DFT results

B2 Ta3(310) surface (P4/mbm) by DFT-r2SCAN → vacuum work function 4.26 eV
Co2 Li1 Si1(210) surface (Fm-3m), non-spin-polarized by DFT-r2SCAN → vacuum work function 3.77 eV
Ni1 Pt1 S2(011) surface (Pmmm), non-spin-polarized by DFT-r2SCAN → vacuum work function 5.26 eV
B2 Ni2 Ta1(114) surface (I4/mmm) by DFT-r2SCAN → vacuum work function 4.54 eV
D03 Fe<sub>3</sub>Co(110) surface (Fm-3m) by DFT-r2SCAN → vacuum work function 4.88 eV
B1 Se1 Zr2(0001) surface (R-3m) by DFT-r2SCAN → vacuum work function 4.88 eV
OsIr3Al4 (P4/mmm), (201) surface by DFT-r2SCAN → vacuum work function 5.05 eV
ZnGa3Al2As6 (P-4m2), (001) surface by DFT-r2SCAN → vacuum work function 5.15 eV
In3 Sb1 Se2(211) surface (I4/mmm) by r2SCAN+rVV10 → vacuum work function 4.40 eV
Sr2AlRhO6 (Fm-3m), (111) surface by DFT-r2SCAN → vacuum work function 4.06 eV
Ge3SbTe2 (P-3m1), (01-12) surface by r2SCAN+rVV10 → vacuum work function 4.73 eV
rock-salt yttrium monophosphide(100) surface (Fm-3m) by DFT-r2SCAN → vacuum work function 4.05 eV